According to r²SCAN with HSE06 band edges, the point defect Cu(i) in rutile MgF2 (remark: a lower state may be missing) has a lowest stable charge of -1 e.